PBEsol run on trigonal As2 Cu2 La1 Sr1 [No. 164] finished: electronic DOS in a window of about ±0.2 eV centered on the Fermi energy = 0.356 states/eV per atom, Voigt–Reuss–Hill shear modulus = 50.37 GPa, aggregate Young's modulus Y (VRH) = 124.4 GPa, elastic stiffness c11 = 169.8 GPa, elastic stiffness c12 = 52.25 GPa, elastic stiffness c13 = 41.73 GPa
PBEsol run on Ta2Mo5 [R-3m], (10-11) surface, 11.4 Å film finished: electronic DOS in a window of about ±0.2 eV centered on the Fermi energy = 0.775 states/eV per atom
rev-vdW-DF2 run on hexagonal Cu2 Sn1 Sr1 [No. 194] finished: electronic DOS in a window of about ±0.2 eV centered on the Fermi energy = 0.387 states/eV per atom, Voigt–Reuss–Hill shear modulus = 22.17 GPa, aggregate Young's modulus Y (VRH) = 57.93 GPa, elastic stiffness c11 = 106.1 GPa, elastic stiffness c12 = 60.42 GPa, elastic stiffness c13 = 18.51 GPa
LDA run on rhombohedral C1 Si7 Sn2(11-20) surface [No. 160], 3.8 Å thick layer finished: electronic DOS in a window of about ±0.2 eV centered on the Fermi energy = 0.331 states/eV per atom
HSE06 run on hexagonal In1 Pd1 Ti1(10-10) surface [No. 189], 11.0 Å thick layer finished: electronic DOS in a window of about ±0.2 eV centered on the Fermi energy = 0.254 states/eV per atom, spin polarization near the Fermi level = 6.60 %, largest single-site spin moment (m_max) = 0.987 μ_B
r2SCAN run on orthorhombic Au1 Ba1 Ga2 Mg1(100) surface [No. 44], 11.1 Å thick layer finished: electronic DOS in a window of about ±0.2 eV centered on the Fermi energy = 0.620 states/eV per atom
SCAN+rVV10 run on Ti6CN3 [P21/m], (100) surface, 8.0 Å film finished: electronic DOS in a window of about ±0.2 eV centered on the Fermi energy = 0.495 states/eV per atom
HSE06 run on ZrCo4P2 [P42/mnm], (001) surface, 5.2 Å film finished: electronic DOS in a window of about ±0.2 eV centered on the Fermi energy = 0.247 states/eV per atom, spin polarization near the Fermi level = 24.45 %, largest single-site spin moment (m_max) = 1.862 μ_B
LDA run on tetragonal Mg2 Rh2 Si1(100) surface [No. 127], 9.1 Å thick layer finished: electronic DOS in a window of about ±0.2 eV centered on the Fermi energy = 0.545 states/eV per atom
r2SCAN run on tetragonal C4 Nb4 Ti1(001) surface [No. 87], 6.7 Å thick layer (remark: doubtful) finished: electronic DOS in a window of about ±0.2 eV centered on the Fermi energy = 0.350 states/eV per atom
rMS-RPBEl run on BaSr, (10-10) film, about 11 Å thick, with Cs for the outermost Ba finished: electronic DOS in a window of about ±0.2 eV centered on the Fermi energy = 1.672 states/eV per atom
PBEsol run on Zr3TiRh4 [P4/mmm], (110) surface, 4.4 Å film (remark: doubtful) finished: electronic DOS in a window of about ±0.2 eV centered on the Fermi energy = 0.855 states/eV per atom
r2SCAN run on rhombohedral Ni6 W7(10-11) surface [No. 166], 12.2 Å thick layer finished: electronic DOS in a window of about ±0.2 eV centered on the Fermi energy = 0.937 states/eV per atom
PBEsol run on orthorhombic Hf1 Ru1 Si1(100) surface [No. 62], 12.7 Å thick layer finished: electronic DOS in a window of about ±0.2 eV centered on the Fermi energy = 0.680 states/eV per atom
r2SCAN run on hexagonal Al3 Ca2 Cu1(10-10) surface [No. 194], 9.7 Å thick layer finished: electronic DOS in a window of about ±0.2 eV centered on the Fermi energy = 0.468 states/eV per atom
TASK run on monoclinic Sc3 Se1 Te1(010) surface [No. 11], 3.9 Å thick layer finished: electronic DOS in a window of about ±0.2 eV centered on the Fermi energy = 0.678 states/eV per atom